Calculated properties

At the HSE06 level, a La-on-Zr substitution complexed with an O vacancy in ordered Hf0.5Zr0.5O2 in Pc (at an O site coordinated by 1 Hf and 2 Zr (mean distance 2.11 Å), magnetic moment 0 μB in charge state +1 and 1 μB in charge state 0) (remark: the host also self-traps holes; such energies were too low in their lab check) shows a vertical emission energy if radiative (hole capture at charge 0) of 2.84 eV and a vertical photoionization energy (hole release from charge +1) of 5.07 eV.

According to r2SCAN+rVV10, Ni adatom on monolayer WS2, biaxial tensile strain ε = 1.5%, single-adatom limit (remark: this method missed its lab check on metal adatoms) has an adsorption energy from the free atom (negative if bound) of -3.045 eV.

According to LAK ΔSCF on r2SCAN geometries, an In atom (neighbours O at 2.03, 2.12, 2.12, 2.25, 2.35 and 2.52 Å; nearest metal In at 3.09 Å) in amorphous In-Ga-Zn oxide (In:Ga:Zn = 5:1:6) (defect-free, quenched sample 7) (remark: not checked against measurements; a learned potential made the glass) has a core-level In 3d binding-energy shift (relative to its element's mean in the defect-free film) of 0.15 eV.

According to PBEsol, Eu-substituted Pbca ZrO2 (antipolar orthorhombic), Eu/(all cations) = 6.25%, compensating O vacancy site fraction = 1.56% (fully relaxed, single Zr30Eu2O63 SQS) (remark: not checked against measurements) has a shortest edge of the pseudocubic cell of 5.044 Å, a middle edge of the pseudocubic cell of 5.105 Å and a longest edge of the pseudocubic cell of 5.265 Å.

According to r2SCAN, a F-on-O substitution complexed with an In vacancy in cubic indium sesquioxide (In site surrounded by 6 O atoms averaging 2.19 Å away, m_tot(q = +2) = 2 μB, m_tot(q = +1) = 1 μB) (remark: the same atoms are lower as another defect; one charge would lose its carrier to a band) has a mass-weighted displacement ΔQ between the charge states (+2/+1) of 2.03 amu^½ Å and a largest displacement of an atom between the charge states (+2/+1) of 0.11 Å.

At the r2SCAN level, a Zn atom (bonded to 4 O at 1.93 to 2.09 Å) in a-GaZnO (Ga:Zn = 1:2) (quenched sample no. 6, free of defects) (remark: such values missed their lab check; a learned potential made the glass; the sign means little, as η is near 1) shows a quadrupole coupling C_Q of ⁶⁷Zn of 15.7 MHz and a field-gradient asymmetry η of 1.

At the RPBE//rev-vdW-DF2 level, the loss of one H atom from adsorbed CH3CH2I to the Ru(0001) surface, leaving CH3CHI* and H*, at an oxygen precoverage of 9.8 atoms per nm² (supercell area of 1.02 nm²) (remark: the layer rearranges into a higher form than its reference, and a lower one may exist; the clean surface's value is doubtful) shows an energy of the transition state less that on the clean surface, both relative to the gas of 1.67 eV.

According to r2SCAN, a Zn atom (bonded to 5 O; 3.39 Å from the defect) at an O vacancy (charge +2; the missing O was bonded to 1 In and 2 Zn; nearest metals Zn at 2.0 Å, In at 2.2 Å, Zn at 2.4 Å, Ga at 2.7 Å and Ga at 2.7 Å) in amorphous InGaZnO4 (remark: such values missed their lab check; a learned potential made the glass) has a quadrupole coupling C_Q of ⁶⁷Zn of 19.6 MHz and a field-gradient asymmetry η of 0.16.

According to LAK on r2SCAN geometries, MgZnO2 (Pmc2₁) with Si replacing 3.12% of the Zn atoms, a dopant density of 6.6×10²⁰ cm⁻³ (ordered alloy, neutral dopants in a periodic supercell, undoped r2SCAN lattice parameters, without SOC) (remark: not checked against measurements) has a shift of the valence band edge on doping (aligned at the host's cores) of 0.014 eV, a spectral weight kept by the valence band edge of 89 %, a share of the valence band edge on Si of 0.0 %, a shift of the conduction band edge on doping (aligned at the host's cores) of -0.078 eV, a spectral weight kept by the conduction band edge of 98 % and a share of the conduction band edge on Si of 0.8 %.

At the HISS level, Te on As's site next to a vacancy of Ga in zinc-blende GaAs in F-43m (net spin 2 μB at charge 0 and 1 μB at charge -1) (remark: this method missed its lab check) shows a transition level above valence band (0/-1) of 0.42 eV and a transition level below conduction band (0/-1) of 1.30 eV.

According to HSE06, N_O accompanied by added H near the interface of an a-SiO2 layer on a-InGaZnO4 (model #2) (in the amorphous InGaZnO4, 1.5 Å away from interface 1) (remark: one site in one model; the passivant doesn't stay bonded at the defect; includes a wider rearrangement of the stack; an unsure charge correction; this method missed its lab check) has a transition level above valence band of amorphous InGaZnO4 (+5/0) of 1.62 eV.

According to harmonic transition-state theory on optB88-vdW//rev-vdW-DF2, the reaction Ti(CH3)Cl3* + SiI3* → Ti(CH3)Cl2* + SiClI3* on Si/Ti-terminated Ti5Si3(0001) (remark: the same calculation in rev-vdW-DF2 missed its lab check on barriers; the program warned about an electronic state; an adsorbed state has a lower form, perhaps behind a barrier; a pose with a barely broken bond is lower; only an estimate, as no saddle converged) has a log10 of the backward rate constant in s⁻¹ (300 °C, per site at unit coverages) of 10.5.

At the r2SCAN+rVV10 level, the etch reaction CaF2(s) + 2 C2H6(g) → Ca(C2H5)2(g) + 2 HF(g) of bulk solid phase of CaF2 in Fm-3m shows an overall reaction energy per atom removed of 10.42 eV.

According to PBEsol on HSE06 geometries, Be on Si's site in 3C-SiC in F-43m (3C polytype, charge 0, spin 1, about C2v symmetry, nucleus: Be with 2 C at 1.78 to 1.79 Å, part of the defect, 2.11 Å from the atom with the most spin) has an isotropic ⁹Be hyperfine coupling a of 1.08 MHz, an axial ⁹Be hyperfine coupling b (A∥ = a + 2b) of 0.54 MHz, a quadrupole coupling eQVzz/h of ⁹Be of -1.33 MHz and a net spin on the atom (in its Voronoi cell) of 0.106 electrons.

At the r2SCAN level, a Zn atom (bonded to 4 O; 2.37 Å from the defect) at interstitial H (charge -1; as a hydroxyl; nearest metals Zn at 2.3 Å, Zn at 2.4 Å, Zn at 2.6 Å, Ga at 2.6 Å and Zn at 2.6 Å) in a-GaZnO (Ga:Zn = 1:5) (remark: not checked against measurements; a learned potential made the glass; metals trap two of the electrons, and in HSE06 such forms are almost never as stable as charge +1; includes a lasting rearrangement of the glass; without the cell's charged background, about 0.2 eV higher per unit of positive charge; with the core hole its sign may differ) shows an initial-state Zn 1s binding-energy shift (relative to its element's mean in the defect-free film) of -0.41 eV and an initial-state Zn 1s binding-energy shift (relative to the same atom without the defect) of -0.04 eV.

According to r2SCAN ΔSCF on r2SCAN+rVV10 geometries, a surface Al atom (bonded to 3 N and F; 1.8 Å below the adsorbate-free surface's top heavy atom) beside intact adsorbed TiCl4 on F-covered AlN(0001) (3 F per 4 topmost Al) (areal coverage of 1.00 per square nanometer) (remark: its lab check passed, but had no case like this; the slab has an unscreened polarization field; a bond of the surface opens) has a final-state (screening) part of the Al 2p3/2 shift (relative to the substrate's own line) of 0.27 eV.

At the LC-ωPBE-D3(BJ)/SMD//B3LYP-D4 level, Si–Si bond cleavage by water in the Si cluster model SiF3-SiH2SiH3 in the aqueous phase (associative reaction in pure water with 3 more waters included explicitly) (remark: this method missed its lab check; the change with temperature is unreliable) shows a log10 of the Eyring rate per bond in s⁻¹ (80 °C, in pure water) of -3.3 and a log10 of the Eyring rate per bond in s⁻¹ (160 °C, in pure water) of -1.8.

At the r2SCAN level, vacancy-mediated Mg diffusion in IrAl in Pm-3m (substitutional on the Al site, paired with V_Al) shows a Bader charge of Mg (in the lowest state) of 1.64 e, a magnetic moment of Mg (in the lowest state) of 0 μB, a relaxation volume (in the lowest state) of -6.0 Å³, a shortest Mg-Ir distance (in the lowest state) of 2.62 Å and a shortest Mg-Al distance (in the lowest state) of 2.96 Å.

According to HSE06 on r2SCAN geometries, an O atom (bonded to 3 In and 1 Zn; 2.62 Å from the defect) at an O vacancy holding one H (charge -1; as H on metal; the missing O was bonded to 2 In and 1 Ga; nearest metals In at 1.8 Å, In at 1.8 Å, Ga at 2.1 Å, In at 3.1 Å and Ga at 3.2 Å) in amorphous 4:2:3 indium-gallium-zinc oxide (remark: such values missed their lab check; a learned potential made the glass; it may ionize in a larger cell; metals trap two of the electrons, and in HSE06 such forms are almost never as stable as charge +1) has a quadrupole coupling C_Q of ¹⁷O of -1.78 MHz.

At the DD-PBE0 on HSE06 geometries level, an In-on-Ga substitution complexed with a Li-on-Ga substitution in wurtzite gallium(III) nitride in P6_3mc (spin-1 center in the 0 charge state, symmetry close to C1) shows a net spin on all the Ga atoms of -0.04 electrons, a net spin on all the In atoms of 0.00 electrons, a net spin on all the Li atoms of 0.05 electrons and a net spin on all the N atoms of 1.98 electrons.

At the HSE06-D3(BJ)//r2SCAN+rVV10 level, the reaction N-Zr(NH2)2(NMe2)* + NH3 → N-Zr(NH2)3* + HNMe2 (co-reactant's ligand exchange; following N-H* + Zr(NMe2)4 → N-Zr(NMe2)3* + HNMe2 and then N-Zr(NMe2)3* + NH3 → N-Zr(NH2)(NMe2)2* + HNMe2 and then N-Zr(NH2)(NMe2)2* + NH3 → N-Zr(NH2)2(NMe2)* + HNMe2; the grafted Zr is bonded to one N, one NH and one NH2 of the surface) on β-Si3N4(0001) with respective NH2 and NH surface densities of 6.0 and 6.0 nm⁻² (cell area 1.50 nm²) (remark: not checked against measurements; includes a rearrangement of the surface) shows an adsorption energy before reaction (negative if bound) of -0.74 eV.

At the r2SCAN level, planar-constrained hexagonal h-Al0.75Sc0.25N with 8.33% of the cations replaced by Zn and 8.33% by Zr (fully relaxed, single Al28Sc12Zr4Zn4N48 SQS) (remark: not checked against measurements) shows an energy relative to the wurtzite phase of 89.7 meV per formula unit.

At the transition-state theory on r2SCAN+rVV10 level, the reaction Si-O + HCl → Si-Cl + H-O of one molecule with one Si-O bond in amorphous SiO2 of ordinary density, built by bond switching (at one 1.62 Å bond picked as typical, with the attacked Si bonded to 4 O, and the leaving O to 2 Si at an angle of 156° to the bond) (remark: not checked against measurements; the glass is a bond-switching model; may be several orders of magnitude too high; the attacked bond doesn't fully break; no tunnelling or back reaction) shows a log10 of the rate constant in s⁻¹ (once the molecule is beside the bond, 25 °C) of -25.2 and a log10 of the rate per bond in s⁻¹ (in equilibrium with the gas at 1 bar, 25 °C) of -25.6.

At the HSE06 level, a Ce-on-Al substitution in YAl3N4 in Cm (chemically ordered alloy, 2a site, 4 N neighbors, mean bond length 1.96 Å, elemental reservoirs) (remark: a hybrid suits this metal reservoir poorly; not checked against measurements) shows a formation energy with Fermi level in mid gap of -0.30 eV, a most stable charge with Fermi level in mid gap of 0.00 e, a formation energy with Fermi level at valence band top (charge +1) of -1.89 eV, a formation energy with Fermi level at valence band top (charge 0) of -0.30 eV and a formation energy with Fermi level at valence band top (charge -3) of 10.84 eV.